{"formula": "Ni2ZrTiO6", "sg": "#146", "xc": "SevenNet-l3i5 (machine-learned potential)", "Hill-averaged shear modulus GH [GPa]": 60.72, "Young's modulus E in the Hill approximation [GPa]": 162.0, "elastic modulus C11 [GPa]": 277.5, "elastic modulus C12 [GPa]": 157.5, "elastic modulus C13 [GPa]": 105.9, "elastic modulus C33 [GPa]": 206.1}
{"formula": "LuIn2GaO6", "sg": "#146", "xc": "MACE-MPA-0+D3(BJ) (machine-learned potential)", "Hill-averaged shear modulus GH [GPa]": 67.20, "Young's modulus E in the Hill approximation [GPa]": 177.3, "elastic modulus C11 [GPa]": 282.7, "elastic modulus C12 [GPa]": 145.4, "elastic modulus C13 [GPa]": 108.4, "elastic modulus C33 [GPa]": 208.4}
{"formula": "WNiAl2", "sg": "#225", "xc": "MACE-MPA-0 (machine-learned potential)", "Hill-averaged shear modulus GH [GPa]": 41.04, "Young's modulus E in the Hill approximation [GPa]": 114.7, "elastic modulus C11 [GPa]": 215.7, "elastic modulus C12 [GPa]": 169.8, "elastic modulus C44 [GPa]": 60.53, "isotropic Poisson ratio (VRH)": 0.397}
{"formula": "InTe", "sg": "#194", "xc": "PET-OMAD-S+D3(BJ) (machine-learned potential)", "Hill-averaged shear modulus GH [GPa]": 14.01, "Young's modulus E in the Hill approximation [GPa]": 36.26, "elastic modulus C11 [GPa]": 51.10, "elastic modulus C12 [GPa]": 20.96, "elastic modulus C13 [GPa]": 16.47, "elastic modulus C33 [GPa]": 54.12}